Calculated properties

Calculations on the (110) face of Ti₅In₄ (I4/mmm, no. 139) (7.1-Å-thick slab) with DFT (LDA) yield a DOS within ~0.2 eV of E_F of 1.378 states/eV per atom. With r²SCANh, we obtain for substitutional Co in hexagonal diamond Si (1 out of 36) (remark: doubtful) a cell spin magnetic moment of 1 μ_B and a maximum spin magnetic moment on a single atom of 0.840 μ_B. With DFT-r2SCAN, we obtain for the (110) face of KCaClBr₂ (Cmcm, no. 63) (12.1-Å-thick slab) a calculated band-gap energy of 4.8 eV. Calculations on Bi incorporated on the Sb sublattice (4-fold site) in Ba₂Cu₄GeSb₃ (C222, no. 21) (1 out of 9) with DFT-HSE06 yield a DOS within ~0.4 eV of E_F of 0.280 states/eV per atom.